{"formula": "EuCuGa3", "sg": "I4mm", "xc": "r²SCAN", "CIELAB lightness": 80, "redness (a*)": -1, "b* coordinate in CIELAB colour space": 5, "metric chroma C*_ab": 5}
{"formula": "Sc3PdCu2In3", "sg": "P-62m", "xc": "r²SCAN", "CIELAB lightness": 79, "redness (a*)": -5, "b* coordinate in CIELAB colour space": 14, "metric chroma C*_ab": 15}
{"formula": "Pt2Si", "sg": "I4/mmm", "xc": "r²SCAN", "CIELAB lightness": 82, "redness (a*)": 1, "b* coordinate in CIELAB colour space": 3, "metric chroma C*_ab": 4}
{"formula": "Ti3VGa2C2", "sg": "P3m1", "xc": "r²SCAN", "CIELAB lightness": 76, "redness (a*)": -1, "b* coordinate in CIELAB colour space": 2, "metric chroma C*_ab": 2}
{"formula": "Hf2PdZn3", "sg": "P6/mmm", "xc": "r²SCAN", "CIELAB lightness": 78, "redness (a*)": -1, "b* coordinate in CIELAB colour space": 3, "metric chroma C*_ab": 4}
{"formula": "ordered Ba0.5Sr0.5In", "sg": "Fm-3m", "xc": "r²SCAN", "CIELAB lightness": 83, "redness (a*)": -3, "b* coordinate in CIELAB colour space": -2, "metric chroma C*_ab": 4}
{"formula": "Pd3CuZn2", "sg": "Cmmm", "xc": "r²SCAN", "CIELAB lightness": 80, "redness (a*)": 2, "b* coordinate in CIELAB colour space": 4, "metric chroma C*_ab": 5}
{"formula": "ScHf2Ni4Ge4", "sg": "Immm", "xc": "r²SCAN", "CIELAB lightness": 75, "redness (a*)": 1, "b* coordinate in CIELAB colour space": -1, "metric chroma C*_ab": 1}
{"formula": "zvyagintsevite (Pd3Pb)", "xc": "r²SCAN", "CIELAB lightness": 86, "redness (a*)": 0.00, "b* coordinate in CIELAB colour space": 3, "metric chroma C*_ab": 3}
{"formula": "YRh3As", "sg": "I4mm", "xc": "r²SCAN", "CIELAB lightness": 80, "redness (a*)": -2, "b* coordinate in CIELAB colour space": 2, "metric chroma C*_ab": 3}
{"formula": "TaCo2Zn", "sg": "Fm-3m", "xc": "r²SCAN", "CIELAB lightness": 77, "redness (a*)": 0.00, "b* coordinate in CIELAB colour space": -3, "metric chroma C*_ab": 3}
{"formula": "CoRuS2", "sg": "P-4m2", "xc": "r2SCAN+rVV10", "CIELAB lightness": 75, "redness (a*)": -2, "b* coordinate in CIELAB colour space": 4, "metric chroma C*_ab": 5}